Computed values

diamond cubic Si | revPBE | computed minimum vertical band gap: 2.557 eV; vs lab value: smallest direct gap = 3.4 eV (298 K, at Γ)
NaAuRe2O8 in I-4, #82, under 6 GPa pressure | HSE06@PBE | computed minimum vertical band gap: 2.384 eV